crystal & system & theory & remark & result \\
\hline
(101)-oriented α-cristobalite SiO$_{2}$ with a single-silanol surface concentration of 4.9 × 10¹⁴ cm⁻² & C atom (in C6H18N3O3Zr; bonded to 2 H, N and O) of the adsorbed product of the step O-Zr(NMe2)3* + O3 → O-Zr(NMe2)2(NMeCH2-OOOH)* (earlier: Zr(NMe2)4 binds at O-H and loses NMe2 as HNMe2), adsorbed at an areal density of 0.61/nm² & r2SCAN ΔSCF on r2SCAN+rVV10 geometries & its lab check passed, but had no case like this; the product may have lower forms & BE(C 1s) relative to E$_{vac}$ of the surface prior to adsorption (single-line experimental calibration) 292.63 eV \\
bare (001) surface of C54-TiSi$_{2}$ & C atom (bonded to 3 H and C; one of 4 alike) of intact adsorbed Si(OEt)4, adsorbed at an areal density of 0.64/nm² & PBEsol ΔSCF on r2SCAN+rVV10 geometries & its lab check passed, but had no case like this; the thin slab distorts; the surface is metastable, as it has a lower form & C 1s BE (vs. E$_{F}$, one-point calibration to experiment) 285.14 eV \\